Calculated properties

ZrTi3N4 (C2/m) / PBE / density of states within about 0.2 eV of the Fermi energy: 0.424 states/eV per atom
iridium (P6₃/mmc, #194) / r²SCAN / density of states within about 0.2 eV of the Fermi energy: 0.954 states/eV per atom / energy relative to the face-centred cubic (fcc) structure: 26.86 meV per atom
MoGe (P2₁3, #198), ε_biax = -1% in the (001) plane / PBE / density of states within about 0.2 eV of the Fermi energy: 0.746 states/eV per atom / strain energy: 4.063 meV per atom / direction-averaged in-plane stress σip (positive for tension): -4.013 GPa
TlIn3SbBi3 (Amm2), +3% biaxial strain in the (001) plane, other dimensions held / r²SCAN / density of states within about 0.2 eV of the Fermi energy: 0.367 states/eV per atom / strain energy: 13.94 meV per atom / direction-averaged in-plane stress σip (positive for tension): 2.267 GPa